Compound  Space group  System  Functional  Remark  Result
InGaZnO₄  P2/m  vacancy–lithium defect pair (V_Zn–Li_Zn), ordered alloy structure  DFT (r2SCAN)  the host may rearrange around Li_Zn–v_Zn(0)  (0/-2) charge transition level above the VBM 0.55 eV
wurtzite GaN  -  gallium–aluminum defect pair (Gaᵢ–Al_Ga)  DFT (r2SCAN)  Al_Ga–Ga_i(+3) has rearranged away from the named sites; the host may rearrange around Al_Ga–Ga_i(+1)  (+3/+1) charge transition level above the VBM 1.61 eV
Hg2BeTe3  Cmc21  Li on Hg's site  r2SCAN+rVV10 with HSE06 band edges  -  (0/-1) charge transition level above the VBM 0.02 eV; (0/-1) charge transition level below the CBM 1.20 eV
Mg2TaN3  C2/m  N vacancy, site 8j at 0.25 0.17 0.27  DD-RSH-CAM  further charges may be stable  (+3/+2) charge transition level above the VBM 1.34 eV; (+3/+2) charge transition level below the CBM 1.06 eV; (+2/+1) charge transition level above the VBM 1.81 eV; (+2/+1) charge transition level below the CBM 0.59 eV; (+1/0) charge transition level above the VBM 2.39 eV; (+1/0) charge transition level below the CBM 0.00 eV
MgGeAs2  I-42d  interstitial Ge  r2SCAN with HSE06 band edges  further charges may be stable  (+2/+1) charge transition level above the VBM 0.75 eV; (+2/+1) charge transition level below the CBM 0.76 eV; (+1/0) charge transition level above the VBM 0.98 eV; (+1/0) charge transition level below the CBM 0.53 eV
Li4GeO4  Cmcm  Sb on Ge's site  hybrid DFT (HSE06)  -  (+1/0) charge transition level above the VBM 3.87 eV; (+1/0) charge transition level below the CBM 2.33 eV; (0/-1) charge transition level above the VBM 4.68 eV; (0/-1) charge transition level below the CBM 1.51 eV
CuSbS₃  R3̄  antimony vacancy  r2SCAN+rVV10 with HSE06 band edges  further charges may be stable  (+1/-1) charge transition level above the VBM 0.73 eV; (+1/-1) charge transition level below the CBM 0.14 eV
Cd(HF)(AsF₆)₂  P2₁/c  fluorine vacancy  hybrid DFT (HSE06)  From another starting structure this defect rearranged the whole cell, so a lower form exists, its energies are upper limits, and its levels may be wrong  (+1/0) charge transition level above the VBM 4.47 eV; (+1/0) charge transition level below the CBM 2.52 eV; (0/-1) charge transition level above the VBM 4.79 eV; (0/-1) charge transition level below the CBM 2.20 eV